DFT (LDA) run on As1 P1 Rh1 in No. 14, (110) slab, 8.0 Å thick film finished: work function φ = 4.72 eV
DFT (r2SCAN) run on Al2 Ga3 N1 P4 in No. 8, Ge-on-P substitution (Ge_P) (site 1 of 4), 1 out of 12 finished: a-axis lattice constant = 12.41 angstrom, unit-cell edge length b = 3.710 angstrom, lattice parameter c = 9.198 angstrom, average distance from the dopant site to its 4 nearest neighbors = 2.423 angstrom, change in average atomic volume = 0.958 %